Computed values

Calculations on KAuS (space group Cmcm) with r2SCAN+rVV10 yield a magnetization M of 0.00 μ_B/atom.

With DFT-r2SCAN, we obtain for AgTaB2O6 (space group Pmn2_1) a magnetization M of 0.00 μ_B/atom.

With DFT-r2SCAN, we obtain for LiTaWO6 (space group R3) a magnetization M of 0.00 μ_B/atom.

With DFT-r2SCAN, we obtain for CsSnI2Cl (space group Cm) a magnetization M of 0.00 μ_B/atom.

Calculations on NaFePO5 (space group P-1) with r2SCAN+U yield a magnetization M of 0.00 μ_B/atom.

Calculations on YAlB2O6 (space group C2/c) with DFT-PBE yield a magnetization M of 0.00 μ_B/atom.

Calculations on LiSnCl3 (space group R3c) with rev-vdW-DF2 yield a magnetization M of 0.00 μ_B/atom.

With DFT-PBEsol, we obtain for BaBr2F8 (space group I422) a magnetization M of 0.00 μ_B/atom.

With DFT-HSE06, we obtain for YAlO3 (space group Pnma) a magnetization M of 0.00 μ_B/atom.

With r2SCAN+rVV10, we obtain for Mg2ZnS2Br2 (space group P3m1) a magnetization M of 0.00 μ_B/atom.

With HSEsol, we obtain for SrAl2S4 (space group I-4) a magnetization M of 0.00 μ_B/atom.

Calculations on BaCaSb (space group I4/mmm) with r2SCAN+rVV10 yield a magnetization M of 0.00 μ_B/atom.

With r2SCAN+U, we obtain for K3Cr4F12 (space group R-3) a magnetization M of 0.79 μ_B/atom.

With DFT-PBE, we obtain for Li2ZnGe3 (space group P6_3mc) a magnetization M of 0.00 μ_B/atom.

Calculations on InGaSnCl6 (space group Pna2_1) with HSEsol yield a magnetization M of 0.00 μ_B/atom.

With DFT-r2SCAN, we obtain for Mg(BF4)I (space group P42/ncm) a magnetization M of 0.00 μ_B/atom.

With DFT-r2SCAN, we obtain for MgZn2AlN3 (space group P2/m) a magnetization M of 0.00 μ_B/atom.

With DFT-r2SCAN, we obtain for IrMoO4 (space group P2_1) a magnetization M of 0.00 μ_B/atom.

With DFT-PBE, we obtain for ThAs2O7 (space group C2/c) a magnetization M of 0.00 μ_B/atom.

Calculations on Lu2YFe3Al3 (space group R-3m) with DFT-r2SCAN yield a magnetization M of 0.00 μ_B/atom.

Calculations on ordered Cs0.5Na0.5Cu3S2 (space group Cm) with DFT-r2SCAN yield a magnetization M of 0.00 μ_B/atom.

Calculations on Sr2CrRuO6 (space group P4/mbm) with DFT-r2SCAN yield a magnetization M of 0.00 μ_B/atom.

Calculations on KVMoF6 (space group Pmmm) with r2SCAN+rVV10 yield a magnetization M of 0.00 μ_B/atom.

Calculations on CaCN2 (space group Cmc2_1) with DFT-r2SCAN yield a magnetization M of 0.00 μ_B/atom.

With DFT-PBE, we obtain for Cu3Sb4O6F6 (space group I23) a magnetization M of 0.16 μ_B/atom.

With DFT-r2SCAN, we obtain for ordered Rb1.5Li0.5PdO2 (space group P2/m) a magnetization M of 0.00 μ_B/atom.

With r2SCAN+rVV10, we obtain for MgZn2As2 (space group P-3m1) a magnetization M of 0.00 μ_B/atom.

Calculations on LiIrBeSi (space group F-43m) with DFT-PBE yield a magnetization M of 0.00 μ_B/atom.

Calculations on TiFeCo2Al2 (space group P3m1) with DFT-r2SCAN yield a magnetization M of 0.00 μ_B/atom.

With r2SCAN+rVV10, we obtain for TiMn2Rh4Sb3 (space group Imm2) a magnetization M of 0.91 μ_B/atom.

With DFT-r2SCAN, we obtain for Mn3PtBe (space group I4mm) (remark: the magnetic order is undecided) a magnetization M of 0.00 μ_B/atom.

Calculations on Ti2WC3 (space group Immm) with DFT-r2SCAN yield a magnetization M of 0.00 μ_B/atom.